DFT results

With GAM, we obtain for omega-Zr [P6/mmm, #191] a min. optical phonon freq. at Γ (imag. as negative) of 86.68 cm^-1.